Calculated properties

According to GGA-PBEsol, monoclinic MoNbW2Ge2Si6 (Pm) has an average distance from Mo to its 10 nearest neighbors of 2.651 Å and an average distance from Nb to its 10 nearest neighbors of 2.663 Å.